crystal	symmetry	case	functional	remark	work function [eV]
Zr3C2N	-	(10-10)-oriented film, around 8 Å thick, {211} surface in the parent cubic setting, substitutional B on the outermost C sites	r²SCAN	-	3.9
YbZnPb	-	(10-10)-oriented film, roughly 8 Å in thickness, outermost Zn sites occupied by Hg	GGA-PBEsol	-	4.4
rhombohedral nickel(II) telluride	No. 160	(11-20) surface, 20.7-Å-thick slab	mTASK	-	4.3
Ta2PtPd4	C2/m	(100) surface, 8.9 Å film	r2SCAN+SOC	-	4.5
TaIr2	Cmmm	(010) surface, 18.0 Å film	SCAN+rVV10	-	5.3
Cu2HgGeSe2Te2	Fmm2	(110) surface, 14.9 Å film	vdW-DF3-opt2	-	4.9
V3S4	C2/m	(010) surface, 6.4 Å film	GGA-PBEsol	not the ground state	5.0
TiTaSn	-	(001)-oriented film, roughly 7 Å in thickness, outermost Sn sites occupied by Al	DFT-LDA	-	4.1
monoclinic Ti4CoAl3	No. 8	(010) surface, 6.0-Å-thick slab	HISS	doubtful: the cells may differ in a second way, such as a distortion that only some of them made, so their differences needn't come from the stated change	3.8
ScZrRuIr	F-43m	(110) surface, 4.5 Å film	GGA-PBEsol	-	4.0
rhombohedral Mg3ZrCu4	No. 166	(10-10) surface, 6.4-Å-thick slab	r²SCAN	-	3.6
Pt4Ni4Ga	-	(100)-oriented film, thickness ≈ 8 Å, indices referred to the ordered cell, Au substituted for the outermost Ni	r²SCAN	-	5.1